Task: estimate the optB86b-vdW result for Sc2Mo2C3 (P-1, No. 2).
Answer: near-Fermi-level density of states (DOS, window half-width ≈ 0.4 eV) 0.398 states/eV per atom

Task: estimate the DFT (PBEsol) result for a neutral Mg vacancy (6-fold site) in Ca3Mg7Zn2 (C2/m) (36-atom cell).
Answer: near-Fermi-level density of states (DOS, window half-width ≈ 0.4 eV) 0.619 states/eV per atom

Task: estimate the hybrid DFT (HSE06) result for Hf3BSe3 (P2_1/m, No. 11).
Answer: near-Fermi-level density of states (DOS, window half-width ≈ 0.4 eV) 0.188 states/eV per atom

Q: What does DFT (PBEsol) give for Hg substituting for Ga in Y2Co2Ga (C2/m) (1 in 6)?
A: The near-Fermi-level density of states (DOS, window half-width ≈ 0.4 eV) is 1.034 states/eV per atom, the spin polarization near the Fermi level is -9.45 % and the largest atomic spin magnetic moment is 0.383 μ_B.

Q: What does DFT (r2SCAN) give for Mg_In in InCrO2 (R-3m, No. 166) (1/7 substitution)?
A: The near-Fermi-level density of states (DOS, window half-width ≈ 0.4 eV) is 0.239 states/eV per atom, the spin polarization near the Fermi level is 84.09 %, the net spin magnetization integrated over the cell is 20.47 μ_B and the largest atomic spin magnetic moment is 2.838 μ_B.

Q: What does r2SCAN+D3(BJ) give for Ba2Ga3Al4Si (P-4m2, No. 115) (remark: doubtful)?
A: The near-Fermi-level density of states (DOS, window half-width ≈ 0.4 eV) is 0.197 states/eV per atom.

Task: estimate the optB88-vdW result for Bi substituting for Se in AgInSe2 (R-3m) (3.85% Bi).
Answer: near-Fermi-level density of states (DOS, window half-width ≈ 0.4 eV) 0.320 states/eV per atom

Task: estimate the DFT (PBEsol) result for C_i (q = 0) in CrNi7 (Fm-3m, No. 225) (supercell of 32 atoms).
Answer: near-Fermi-level density of states (DOS, window half-width ≈ 0.4 eV) 1.489 states/eV per atom, spin polarization near the Fermi level -3.81 %, net spin magnetization integrated over the cell 15.52 μ_B and largest atomic spin magnetic moment 1.834 μ_B